{"compound": "NbS2Cl2", "space_group": "C2/m", "system": "under uniaxial strain of -1.2% in the [001] direction", "method": "PBE+D3(BJ)", "ΔE vs. the undeformed cell [meV/atom]": 0.341, "axial stress under uniaxial loading (tensile positive) [GPa]": -0.273}
{"compound": "InGaS2", "space_group": "P63mc", "system": "on the lattice of InGaSe2", "method": "PBE+D3(BJ)", "remark": "without LO-TO splitting", "highest Γ-point phonon frequency [cm-1]": 290}
{"compound": "VNbCN", "space_group": "Pmm2", "method": "DFT-PBE", "cell volume per atom [Å3/atom]": 11.8}
{"compound": "D023 HfAl3", "space_group": "I4/mmm", "method": "DFT (r2SCAN)", "near-Fermi-level density of states (DOS, window half-width ≈ 0.2 eV) [states/eV per atom]": 0.272}
{"compound": "Hg6ZnS7", "space_group": "I-4m2", "method": "MACE-MPA-0 (machine-learned potential)", "heat of formation [eV per atom]": -0.22}
{"compound": "Ti7Co6B8", "space_group": "P6/m", "method": "DFT-PBE", "lattice parameter a [angstrom]": 8.808, "cell length c [angstrom]": 3.142}
{"compound": "Ru2PtNi", "space_group": "P4/mmm", "system": "-2.4% uniaxial strain along [100]", "method": "r2SCAN+rVV10", "near-Fermi-level density of states (DOS, window half-width ≈ 0.2 eV) [states/eV per atom]": 1.600, "mean carrier speed at the Fermi energy [10⁵ m/s]": 3.121}
{"compound": "MoSeTe", "system": "ultrathin sheet, in-plane strain: +2%, biaxial", "method": "DFT-PBEsol", "calculated bandgap [eV]": 1.21}
{"compound": "LaTe3", "system": "ultrathin sheet", "method": "DFT-PBE", "vacuum work function [eV]": 5.09}
{"compound": "In3GaPSb3", "space_group": "Pmm2", "method": "DFT-PBEsol", "lattice parameter a [angstrom]": 4.421, "lattice parameter b [angstrom]": 4.427, "cell length c [angstrom]": 12.52, "crystal density [g/cm3]": 5.490, "mean nearest-neighbor separation [angstrom]": 2.671, "shortest P–neighbor distance in the first coordination shell [angstrom]": 2.606}
{"compound": "SnCdZn4O6", "space_group": "Cm", "method": "hybrid DFT (HSE06)", "calculated minimum direct energy gap [eV]": 2.090}
{"compound": "TiNiSi", "space_group": "F-43m", "system": "on the lattice of VNiSi", "method": "DFT-PBEsol", "mean nearest-neighbor separation [angstrom]": 2.347, "average Ti-site bond length (4 nearest neighbors) [angstrom]": 2.347}
{"compound": "MgZn2S2Se", "space_group": "Imm2", "method": "PET-MAD-S 1.6 (machine-learned potential)", "Hill-averaged shear modulus G_H [GPa]": 27.43, "Hill-averaged Young's modulus [GPa]": 72.03, "ν_H": 0.313, "aggregate compressional wave velocity V_P [km s⁻¹]": 5.135, "v_t (polycrystal) [km s⁻¹]": 2.680, "Debye temperature (elastic) [K]": 320.5}
{"compound": "InAlO3", "space_group": "R3m", "system": "-0.75% (10-10) biaxial strain", "method": "r2SCAN+rVV10", "calculated bandgap [eV]": 2.63}
{"compound": "HfTa3NbC5", "space_group": "I4mm", "system": "+0.75% (100) biaxial strain", "method": "DFT-PBEsol", "near-Fermi-level density of states (DOS, window half-width ≈ 0.2 eV) [states/eV per atom]": 0.310, "ΔE vs. the undeformed cell [meV/atom]": 2.583, "direction-averaged in-plane stress σ_ip (positive for tension) [GPa]": 4.904}
{"compound": "Sn2Si2CGe3", "space_group": "Amm2", "method": "PET-OMat-S (machine-learned potential)", "bulk modulus B_0 [GPa]": 63}